When the etch step (*Si)3Si(OH) + H2O(g) + H2O(g) → (*Si)2Si(OH)2 + *SiH + H2O(g) (H2O breaking the Si-Si back bond, with a second H2O as the proton's relay) on Si(111) surface with each topmost Si atom bonded to one H atom (1.15 nm² surface cell) is calculated with HSE06-D3(BJ)//r2SCAN+rVV10 (remark: its k-points omit Γ, so the gap may be too wide), the lowest unoccupied energy level of the slab relative to vacuum after the reaction step and removal of any gaseous product is -3.38 eV.